Calculated properties

Calculations on monoclinic NbMn₂S₆ (C2/m) with r2SCAN+rVV10 yield a formation energy of -1.0 eV per atom.
Calculations on monoclinic Ag₂CdCl₄ (C2/m) with MACE-MPA-0 (machine-learned potential) yield a formation energy of -0.8 eV per atom.
Calculations on Mg2CdSe2Te (Cmc21) with HSE06 yield a formation energy of -1.1 eV per atom.
With r²SCAN, we obtain for orthorhombic VMoSi (Pnma) a formation energy of -0.3 eV per atom.
With r²SCAN, we obtain for rhombohedral CaAgTeBr (R3̄m) (remark: doubtful: it includes the strain energy of another functional's geometry) a formation energy of -1.4 eV per atom.
With RPA@PBEsol, we obtain for CrRuFe2 (P4/mmm) (remark: doubtful: it includes the strain energy of another functional's geometry) a formation energy of 0.1 eV per atom.
With r2SCAN+rVV10, we obtain for orthorhombic TiNbRu₂Co₂ (Imm2) a formation energy of -0.1 eV per atom.
With BEEF-vdW, we obtain for HfB12 (Fm-3m) a formation energy of -0.2 eV per atom.